Simulation summary

At the r2SCAN+rVV10 level, the (010) surface of In8CAs7HS31 in P1 shows a specific surface energy of 0.37 J/m^2.
According to r2SCAN, the La2O3 (102) surface in P4_2/nmc has a specific surface energy of 0.90 J/m^2.